3C-SiC, vacancy on the Si sublattice (V_Si), lowest-energy configuration for each charge state; DD-r²SCAN (remark: the same atoms are lower as another defect; not checked against measurements); P_min (q = +1, E_F at VBM), lowest principal value of the elastic dipole tensor P_ij (P > 0 for expansion): 2.4 eV; middle of the three eigenvalues of the elastic dipole P, charge state q = +1, Fermi level pinned at the VBM, P > 0 for expansion: 4.7 eV; highest elastic dipole principal value for the defect with charge +1, Fermi level at the top of the valence band (expansion positive): 8.0 eV
monoclinic HfO2 (P21/c), N on O's site next to a vacancy of O, in its lowest form at each charge; DD-r²SCAN (remark: not checked against measurements); P_min (q = -1, E_F at VBM), lowest principal value of the elastic dipole tensor P_ij (P > 0 for expansion): -1.5 eV; middle of the three eigenvalues of the elastic dipole P, charge state q = -1, Fermi level pinned at the VBM, P > 0 for expansion: 0.2 eV; highest elastic dipole principal value for the defect with charge -1, Fermi level at the top of the valence band (expansion positive): 5.4 eV